Relaxed structures from a DFT study of the Zn vacancy at the threading screw (c-type) dislocation in ZnO (P63mc)

They can include metastable forms and reference structures, such as a clean host or a free molecule. Learned potentials proposed many of the starting structures, and made any amorphous part.

The defect in the dipole's cell (O336Zn335, charge +1, net moment 1 μB), relaxed in r2SCAN:
671
Lattice="17.7143 -19.567 2.6031 20.9673 19.567 -2.603 0 0 10.4225" pbc="T T T"
O 27.644 12.12 -1.478
O 18.026 12.134 -1.397
O 16.422 14.956 -1.43
O 21.226 12.128 -1.26
O 24.442 12.121 -1.287
O 19.597 14.967 -1.162
Zn 14.758 10.256 -1.05
O 22.823 14.953 -1.107
Zn 27.7 10.244 -0.895
Zn 16.367 13.06 -0.879
O 21.179 17.775 -0.865
Zn 16.403 7.486 -0.841
Zn 18.001 10.261 -0.789
Zn 19.623 7.446 -0.651
Zn 26.117 7.418 -0.739
Zn 21.232 10.247 -0.665
Zn 24.474 10.24 -0.699
Zn 26.081 13.048 -0.699
Zn 18.011 4.655 -0.559
Zn 22.871 7.44 -0.611
Zn 22.84 13.047 -0.595
Zn 19.599 13.06 -0.649
Zn 17.952 15.862 -0.559
Zn 24.531 4.635 -0.472
Zn 21.262 4.654 -0.442
Zn 21.206 15.849 -0.422
Zn 19.661 1.88 -0.201
Zn 22.925 1.871 -0.164
Zn 26.262 1.856 -0.222
O 5.101 4.652 -0.116
O 32.116 1.937 -0.012
Zn 17.967 -0.888 0.126
Zn 21.239 -0.898 0.14
Zn 1.816 0.911 0.071
Zn 5.076 0.901 0.085
Zn 37.212 0.915 0.091
O 8.29 4.771 0.09
Zn 14.623 -0.883 0.2
Zn 24.516 -0.882 0.215
Zn 8.287 0.857 0.19
Zn 33.861 0.923 0.211
O 9.757 2.12 0.176
O 33.971 4.645 0.156
O 29.6 -1.747 0.335
Zn 27.828 -0.848 0.356
O 9.986 7.453 0.432
Zn 16.356 -3.66 0.533
Zn 6.706 3.67 0.499
O 11.454 -4.634 0.624
O 11.645 4.639 0.613
O 11.593 10.253 0.591
O 30.973 -4.631 0.733
Zn 26.083 -3.643 0.654
O 30.788 4.684 0.722
Zn 11.536 1.544 0.76
O 13.215 7.457 0.801
Zn 13.137 -3.584 0.868
Zn 32.461 3.639 0.926
Zn 9.819 3.919 0.927
Zn 8.27 6.575 0.862
O 29.236 7.458 0.944
O 14.813 10.256 0.932
Zn 27.662 -6.47 0.979
Zn 29.302 -3.616 1.025
O 8.269 -4.607 1.094
O 13.449 1.989 1.096
O 16.437 7.459 1.139
O 27.628 10.247 1.084
O 16.435 13.04 1.103
Zn 11.563 -6.488 1.246
O 9.945 -1.704 1.199
O 14.844 4.691 1.152
Zn 11.536 6.518 1.228
O 26.054 7.419 1.242
O 18.037 10.253 1.191
O 32.494 -1.736 1.274
O 27.69 4.582 1.269
O 19.635 7.424 1.33
O 21.234 10.259 1.316
O 24.44 10.261 1.282
O 19.625 13.093 1.333
O 26.031 13.094 1.283
Zn 9.95 -9.315 1.391
Zn 30.859 -6.493 1.379
O 5.083 -4.612 1.404
O 18.017 4.605 1.423
Zn 30.924 6.538 1.361
O 22.853 7.427 1.371
Zn 13.138 9.327 1.401
O 22.828 13.085 1.386
O 18.005 15.92 1.429
Zn 9.965 -3.682 1.51
O 29.437 1.721 1.55
O 21.251 4.606 1.541
O 24.495 4.591 1.514
Zn 14.751 12.118 1.55
Zn 8.342 -6.504 1.62
Zn 32.458 -3.707 1.639
O 6.687 -1.803 1.577
O 35.655 -1.766 1.623
Zn 29.302 9.329 1.559
O 21.216 15.903 1.559
O 3.462 -1.801 1.728
Zn 30.806 -0.865 1.743
O 16.375 1.77 1.682
Zn 13.152 3.824 1.664
Zn 29.39 3.768 1.74
Zn 14.759 6.581 1.668
Zn 16.375 9.338 1.717
O 19.627 1.804 1.783
O 22.888 1.801 1.821
O 26.157 1.773 1.775
Zn 27.713 6.507 1.758
Zn 26.07 9.302 1.829
Zn 18.001 12.102 1.844
Zn 27.659 12.091 1.759
Zn 16.405 14.843 1.845
Zn 17.986 6.515 1.922
Zn 19.611 9.307 1.907
Zn 22.844 9.315 1.949
Zn 24.451 12.119 1.944
Zn 6.742 -3.734 2.002
Zn 16.349 3.724 2.012
Zn 21.233 6.517 2.04
Zn 24.475 6.508 2
Zn 21.217 12.117 1.972
O 17.947 -0.99 2.11
O 21.228 -0.976 2.123
O 1.815 0.992 2.057
O 5.096 0.993 2.075
O 37.193 1.008 2.079
Zn 19.591 14.921 2.064
Zn 22.824 14.913 2.123
Zn 3.487 -3.726 2.165
O 14.579 -1.045 2.238
O 24.506 -0.981 2.199
O 8.332 1.021 2.193
O 33.834 1.08 2.188
Zn 19.606 3.733 2.208
Zn 22.865 3.73 2.247
Zn 26.132 3.72 2.152
Zn 8.242 -0.917 2.274
Zn 34.043 -0.888 2.265
Zn 11.049 -0.639 2.266
Zn 14.649 0.961 2.297
O 19.55 -14.919 2.42
O 19.587 -3.751 2.393
O 22.846 -3.748 2.435
O 27.787 -1.08 2.371
Zn 5.093 -0.949 2.43
Zn 37.27 -0.936 2.445
Zn 21.202 17.702 2.371
O 16.274 -14.925 2.5
O 16.331 -3.751 2.513
Zn 1.845 -0.941 2.466
Zn 27.68 0.852 2.507
Zn 17.983 0.95 2.478
Zn 21.241 0.954 2.534
O 30.409 1.015 2.465
O 6.731 3.761 2.491
O 17.938 -12.138 2.618
O 21.19 -12.122 2.598
O 19.575 -9.329 2.642
O 17.962 -6.533 2.619
O 21.205 -6.526 2.578
O 26.093 -3.758 2.632
Zn 24.497 0.958 2.562
O 24.414 -12.079 2.727
O 22.812 -9.308 2.686
O 24.455 -6.53 2.695
O 11.535 1.125 2.705
O 14.687 -12.131 2.797
O 16.336 -9.348 2.751
O 14.725 -6.569 2.819
Zn 19.583 -1.828 2.829
Zn 3.455 1.829 2.789
O 8.337 6.566 2.841
O 26.07 -9.329 2.881
O 13.082 -3.792 2.856
Zn 16.308 -1.804 2.869
Zn 22.841 -1.827 2.872
Zn 6.689 1.828 2.908
Zn 35.572 1.823 2.867
O 32.358 3.725 2.915
O 9.942 3.854 2.881
Zn 17.934 -15.884 2.984
Zn 21.179 -15.886 2.978
O 13.1 -9.313 3.014
O 27.688 -6.555 2.956
O 29.32 -3.806 3.003
Zn 26.07 -1.835 3.038
O 9.979 9.31 3.039
Zn 14.69 -15.902 3.12
O 11.473 -12.102 3.13
Zn 17.978 -4.626 3.136
Zn 21.205 -4.625 3.095
Zn 32.203 1.783 3.129
Zn 5.074 4.63 3.105
Zn 19.576 -13.089 3.17
Zn 22.797 -13.083 3.227
Zn 19.591 -7.448 3.239
O 11.488 -6.5 3.227
Zn 24.425 -4.633 3.215
Zn 9.805 1.922 3.22
O 11.599 6.492 3.214
Zn 16.346 -13.094 3.264
Zn 17.981 -10.282 3.295
Zn 21.193 -10.266 3.269
Zn 22.804 -7.433 3.283
Zn 14.779 -4.669 3.325
O 30.836 6.504 3.343
Zn 24.397 -10.233 3.397
O 9.879 -9.304 3.37
Zn 16.388 -7.469 3.352
O 30.917 -6.512 3.359
Zn 13.198 -1.928 3.417
Zn 34.072 4.602 3.376
Zn 8.24 4.677 3.394
O 13.204 9.288 3.384
Zn 13.133 -13.093 3.523
Zn 14.758 -10.273 3.478
Zn 26.017 -7.455 3.471
Zn 27.625 -4.674 3.49
O 9.76 -3.829 3.481
Zn 29.158 -1.94 3.526
O 29.243 9.309 3.54
O 14.816 12.104 3.534
Zn 13.165 -7.442 3.647
O 8.244 -6.541 3.601
O 32.589 -3.809 3.608
O 13.147 3.588 3.635
O 14.795 6.459 3.644
Zn 9.918 7.435 3.649
Zn 27.635 -10.247 3.66
O 31.001 -1.187 3.709
O 29.224 3.675 3.708
O 27.646 6.484 3.745
O 16.415 9.287 3.697
O 27.622 12.109 3.74
Zn 11.555 -10.246 3.796
Zn 29.238 -7.447 3.797
Zn 11.541 -4.61 3.82
O 26.034 9.294 3.81
Zn 11.532 10.236 3.826
O 18.021 12.114 3.824
O 16.402 14.922 3.823
Zn 11.472 4.633 3.866
O 18.016 6.465 3.902
O 19.627 9.29 3.887
O 22.836 9.299 3.93
O 24.434 12.134 3.925
Zn 9.947 -7.442 4.017
Zn 30.837 -4.645 3.969
O 6.667 -3.642 3.993
O 11.345 -1.379 3.974
O 16.389 3.65 3.992
Zn 30.94 4.658 3.959
O 21.236 6.479 4.019
O 24.449 6.467 3.981
Zn 13.123 7.431 4.049
O 21.22 12.129 3.953
O 19.591 14.964 4.046
O 3.454 -3.666 4.146
O 26.081 3.641 4.14
O 22.819 14.959 4.106
O 19.619 3.679 4.188
O 22.85 3.676 4.228
Zn 29.31 7.458 4.175
Zn 14.75 10.234 4.163
Zn 32.688 -2.027 4.307
O 8.168 -0.787 4.256
O 34.176 -0.79 4.254
O 14.632 0.847 4.299
Zn 12.79 1.729 4.347
Zn 14.698 4.607 4.344
Zn 27.683 10.236 4.328
Zn 8.264 -4.751 4.373
Zn 9.55 -2.132 4.354
O 1.841 -0.874 4.446
O 5.043 -0.867 4.411
O 37.315 -0.865 4.425
Zn 16.358 7.429 4.366
Zn 17.985 10.234 4.427
Zn 16.359 13.022 4.354
O 21.177 17.772 4.355
O 27.624 0.788 4.482
O 17.963 0.897 4.457
O 21.225 0.903 4.516
O 24.459 0.892 4.545
Zn 27.695 4.706 4.526
Zn 26.079 7.452 4.48
Zn 21.219 10.248 4.549
Zn 24.457 10.255 4.515
Zn 26.072 13.061 4.516
Zn 5.09 -4.646 4.629
Zn 29.057 2.034 4.62
Zn 19.599 7.437 4.561
Zn 22.848 7.447 4.602
Zn 19.592 13.056 4.566
Zn 22.832 13.053 4.622
Zn 17.957 4.639 4.655
Zn 24.477 4.651 4.737
Zn 17.945 15.852 4.656
O 19.603 -1.871 4.812
O 3.486 1.883 4.773
Zn 16.261 1.858 4.812
Zn 21.224 4.656 4.769
Zn 21.198 15.846 4.797
Zn 6.659 -1.861 4.896
O 16.359 -1.87 4.859
O 22.848 -1.874 4.856
Zn 35.698 -1.865 4.891
O 6.791 1.871 4.895
O 35.588 1.89 4.851
O 17.919 -15.81 4.965
O 21.184 -15.813 4.96
Zn 3.454 -1.868 4.967
O 26.084 -1.871 5.021
Zn 19.577 1.88 5.003
O 14.654 -15.809 5.101
O 17.967 -4.651 5.117
O 21.219 -4.649 5.077
Zn 22.833 1.886 5.06
Zn 26.059 1.884 5.053
O 5.133 4.652 5.09
O 16.318 -13.041 5.244
O 19.574 -13.039 5.15
O 22.818 -13.03 5.21
O 21.205 -10.239 5.249
O 19.59 -7.446 5.219
O 24.47 -4.653 5.197
O 10.12 1.893 5.152
O 32.231 1.893 5.162
O 17.969 -10.262 5.275
O 16.371 -7.494 5.332
O 22.834 -7.436 5.263
O 14.788 -4.765 5.306
Zn 17.984 -0.883 5.332
Zn 1.845 0.919 5.283
Zn 5.119 0.906 5.304
Zn 33.967 0.891 5.318
Zn 37.255 0.913 5.294
Zn 17.896 -17.737 5.389
O 24.439 -10.231 5.376
O 13.322 -2.11 5.396
Zn 21.214 -0.891 5.354
Zn 24.431 -0.884 5.435
Zn 14.784 -0.839 5.416
Zn 8.469 0.9 5.397
O 8.398 4.66 5.366
O 34.012 4.658 5.362
O 13.076 -13.057 5.504
O 14.711 -10.256 5.46
O 26.063 -7.475 5.453
O 27.668 -4.729 5.475
O 29.106 -2.068 5.496
O 13.094 -7.452 5.631
Zn 19.595 -3.677 5.627
O 10.005 7.455 5.632
Zn 16.32 -14.951 5.729
Zn 19.559 -14.945 5.65
Zn 16.366 -3.66 5.726
Zn 22.822 -3.681 5.671
Zn 27.606 -0.836 5.689
Zn 6.728 3.672 5.729
Zn 21.184 -12.124 5.829
O 11.486 -10.255 5.778
O 29.313 -7.467 5.781
Zn 17.984 -6.486 5.846
Zn 21.2 -6.483 5.813
O 11.439 -4.633 5.819
Zn 30.781 -1.229 5.796
O 11.636 4.645 5.841
O 11.6 10.271 5.806
Zn 17.968 -12.144 5.85
Zn 19.585 -9.306 5.874
Zn 22.797 -9.294 5.924
Zn 24.425 -6.489 5.931
Zn 26.044 -3.677 5.853
O 30.798 4.677 5.933
Zn 14.747 -12.141 6.024
Zn 24.383 -12.105 5.976
Zn 16.381 -9.346 5.986
O 9.871 -7.454 6.002
O 30.923 -4.648 5.962
Zn 11.546 -1.53 5.973
O 13.206 7.452 6.027
Zn 26.021 -9.33 6.12
Zn 14.807 -6.571 6.07
Zn 13.261 -3.909 6.143
Zn 9.952 3.594 6.077
Zn 32.501 3.685 6.098
Zn 8.329 6.501 6.06
O 14.808 10.279 6.144
Zn 13.16 -9.319 6.246
Zn 27.618 -6.554 6.208
O 29.238 7.472 6.155
Zn 29.17 -3.832 6.335
O 9.637 -1.979 6.299
O 32.539 -1.876 6.324
O 14.821 4.616 6.318
O 16.418 7.449 6.345
O 27.643 10.287 6.307
O 16.4 13.116 6.332
Zn 11.56 -12.122 6.364
Zn 11.549 -6.511 6.431
O 8.244 -4.683 6.35
Zn 30.935 1.101 6.376
O 13.142 1.715 6.422
O 18.018 10.277 6.405
O 29.21 1.939 6.549
O 27.673 4.652 6.503
Zn 11.526 6.498 6.468
O 19.629 7.44 6.542
O 26.051 7.451 6.461
O 21.229 10.271 6.529
O 24.439 10.277 6.495
O 19.611 13.109 6.545
O 26.042 13.111 6.496
Zn 9.951 -9.32 6.602
Zn 30.855 -6.531 6.572
O 5.078 -4.599 6.611
O 18.014 4.618 6.64
Zn 30.925 6.542 6.565
O 22.85 7.439 6.583
Zn 13.142 9.326 6.615
O 22.826 13.095 6.6
O 17.989 15.949 6.635
Zn 13.123 3.693 6.732
O 24.485 4.607 6.719
O 16.402 1.816 6.812
O 21.252 4.616 6.752
Zn 14.747 6.514 6.842
Zn 29.309 9.346 6.772
Zn 14.739 12.14 6.775
O 21.207 15.907 6.775
Zn 8.329 -6.572 6.869
Zn 9.933 -3.814 6.868
Zn 32.43 -3.747 6.893
O 6.712 -1.757 6.871
O 35.625 -1.77 6.871
Zn 16.363 9.331 6.919
O 3.465 -1.792 6.951
O 19.632 1.814 6.987
O 22.894 1.809 7.043
O 26.171 1.788 7.028
Zn 29.372 3.833 7.021
Zn 27.709 6.561 7.009
Zn 26.077 9.338 7.046
Zn 17.97 12.139 7.048
Zn 16.329 14.959 7.017
Zn 17.98 6.529 7.131
Zn 19.598 9.327 7.116
Zn 6.739 -3.71 7.205
Zn 16.347 3.748 7.233
Zn 24.474 6.523 7.213
Zn 22.841 9.328 7.161
Zn 21.207 12.133 7.182
Zn 24.458 12.138 7.155
O 17.974 -0.977 7.322
O 21.239 -0.97 7.338
O 1.842 0.994 7.269
O 5.133 1.007 7.29
O 33.947 1.027 7.323
O 37.242 0.998 7.283
Zn 21.228 6.528 7.251
Zn 19.565 14.941 7.278
Zn 22.826 14.928 7.333
O 17.914 -17.681 7.373
Zn 3.485 -3.72 7.384
O 14.742 -1.008 7.419
O 24.505 -0.966 7.42
O 8.507 1.062 7.435
Zn 19.608 3.742 7.415
Zn 26.126 3.744 7.364
Zn 33.922 -0.96 7.478
Zn 8.433 -0.944 7.493
Zn 12.041 0.645 7.488
Zn 14.846 0.93 7.502
Zn 22.866 3.74 7.467
O 19.569 -14.915 7.633
O 19.6 -3.746 7.61
Zn 21.179 17.714 7.573
O 16.294 -14.918 7.713
O 16.346 -3.751 7.717
O 22.857 -3.74 7.653
Zn 1.842 -0.937 7.683
Zn 5.101 -0.934 7.658
O 27.782 -0.9 7.674
Zn 37.255 -0.944 7.656
Zn 17.993 0.965 7.678
Zn 21.246 0.962 7.747
O 6.75 3.765 7.71
O 17.95 -12.136 7.831
O 21.21 -12.124 7.811
O 17.97 -6.538 7.829
O 21.218 -6.529 7.794
O 26.115 -3.708 7.841
Zn 24.522 0.974 7.787
Zn 27.867 1.075 7.806
O 19.587 -9.331 7.855
O 22.836 -9.316 7.904
O 24.473 -6.514 7.913
O 11.543 -1.116 7.923
O 14.698 -12.122 8.006
O 24.46 -12.111 7.954
O 16.343 -9.347 7.965
O 14.744 -6.562 8.048
Zn 19.603 -1.823 8.049
Zn 3.484 1.839 7.994
O 8.358 6.581 8.036
O 26.087 -9.312 8.101
O 13.14 -3.845 8.096
Zn 16.381 -1.819 8.141
Zn 22.852 -1.819 8.095
Zn 6.772 1.817 8.059
Zn 35.634 1.792 8.082
O 32.424 3.698 8.078
O 10.005 3.805 8.067
Zn 17.952 -15.88 8.196
Zn 21.2 -15.878 8.19
O 13.102 -9.309 8.225
O 27.708 -6.49 8.189
Zn 26.102 -1.781 8.249
Zn 14.718 -15.901 8.341
O 11.478 -12.097 8.344
Zn 17.993 -4.632 8.338
Zn 21.218 -4.626 8.308
O 29.336 -3.639 8.303
Zn 5.096 4.631 8.325
Zn 19.589 -13.085 8.383
Zn 22.816 -13.085 8.446
O 11.486 -6.486 8.415
Zn 24.452 -4.611 8.421
Zn 13.272 -1.913 8.444
O 30.881 0.662 8.387
O 11.6 6.512 8.449
Zn 16.355 -13.088 8.475
Zn 17.99 -10.281 8.511
Zn 21.207 -10.266 8.481
Zn 19.602 -7.449 8.451
Zn 22.824 -7.434 8.493
O 31.052 -0.816 8.493
Zn 32.623 1.811 8.526
Zn 8.304 4.678 8.531
O 30.857 6.471 8.547
Zn 24.425 -10.252 8.609
O 9.883 -9.283 8.583
Zn 16.404 -7.475 8.578
O 30.924 -6.459 8.556
Zn 14.837 -4.675 8.61
Zn 9.889 1.94 8.623
Zn 34.11 4.62 8.595
O 13.207 9.318 8.594
Zn 13.146 -13.078 8.732
Zn 14.761 -10.267 8.692
Zn 26.039 -7.435 8.69
Zn 27.638 -4.602 8.732
Zn 29.301 -1.723 8.669
O 13.333 3.84 8.704
Zn 13.164 -7.436 8.848
O 8.292 -6.451 8.845
O 9.937 -3.581 8.838
O 14.847 6.552 8.823
O 29.252 9.289 8.752
O 14.817 12.127 8.752
Zn 27.647 -10.253 8.875
O 32.505 -3.555 8.881
Zn 9.921 7.453 8.87
O 16.431 9.327 8.898
Zn 11.555 -10.238 9.011
Zn 29.254 -7.426 9.005
O 29.363 3.504 8.994
Zn 11.548 4.621 9.036
O 27.687 6.416 8.987
O 26.055 9.274 9.025
Zn 11.536 10.268 9.032
Zn 11.609 -4.628 9.073
O 18.035 6.48 9.114
O 19.635 9.297 9.096
O 22.846 9.293 9.141
Zn 9.963 -7.424 9.25
Zn 30.847 -4.607 9.184
O 6.698 -3.637 9.184
O 11.746 1.395 9.19
O 16.433 3.655 9.224
Zn 30.992 4.622 9.16
O 21.254 6.478 9.23
O 24.469 6.456 9.192
Zn 13.142 7.456 9.238
O 26.125 3.636 9.342
O 3.47 -3.665 9.363
O 19.658 3.677 9.396
O 22.89 3.672 9.445
Zn 29.332 7.434 9.389
Zn 8.384 -4.598 9.543
Zn 10.278 -1.717 9.547
O 8.446 -0.831 9.496
O 34.038 -0.752 9.492
O 14.933 0.802 9.484
Zn 6.729 -7.418 9.57
O 5.116 -0.881 9.636
O 37.277 -0.858 9.636
Zn 13.544 2.143 9.576
Zn 14.829 4.764 9.597
Zn 32.382 -1.778 9.729
O 1.847 -0.884 9.663
O 18.067 0.886 9.659
O 21.299 0.899 9.728
Zn 27.82 4.573 9.703
Zn 5.126 -4.624 9.842
O 24.585 0.903 9.769
O 27.994 0.938 9.802
Zn 29.889 1.754 9.92
O 19.608 -1.866 10.032
Zn 6.814 -1.842 10.001
O 3.45 1.878 9.978
O 6.712 1.882 10.049
O 16.302 -1.857 10.127
O 22.902 -1.857 10.079
Zn 35.611 -1.818 10.052
Zn 16.44 1.876 10.13
O 35.515 1.871 10.077
O 17.936 -15.809 10.178
O 21.201 -15.802 10.171
Zn 3.49 -1.859 10.166
O 26.218 -1.829 10.238
O 14.677 -15.829 10.324
O 17.953 -4.642 10.322
O 21.231 -4.637 10.29
O 19.577 -13.028 10.363
O 22.827 -13.025 10.425
O 19.587 -7.434 10.431
O 24.513 -4.623 10.405
O 12.978 -1.88 10.374
O 16.322 -13.037 10.456
O 17.96 -10.243 10.49
O 21.209 -10.229 10.461
O 22.848 -7.419 10.473
Zn 17.926 -17.736 10.604
O 24.454 -10.212 10.586
O 16.338 -7.449 10.555
O 14.691 -4.65 10.581
O 13.088 -13.051 10.713
O 14.71 -10.246 10.672
O 26.101 -7.425 10.668
O 27.767 -4.61 10.704
O 13.082 -7.444 10.829
Zn 19.594 -3.678 10.835
Zn 16.338 -14.948 10.939
Zn 19.573 -14.937 10.861
O 27.701 -10.238 10.855
Zn 22.844 -3.675 10.877
Zn 21.192 -12.117 11.04
O 11.487 -10.254 10.99
O 29.33 -7.435 10.984
Zn 21.205 -6.477 11.022
Zn 17.969 -12.13 11.06
Zn 19.587 -9.299 11.085
Zn 22.805 -9.283 11.13
Zn 17.978 -6.477 11.062
Zn 24.441 -6.468 11.138
Zn 14.757 -12.128 11.239
Zn 24.404 -12.097 11.17
Zn 16.37 -9.313 11.196
O 9.883 -7.443 11.227
Zn 26.035 -9.293 11.323
Zn 14.758 -6.492 11.266
Zn 13.158 -9.304 11.457
Zn 11.564 -12.123 11.574
O 17.88 -17.689 12.589
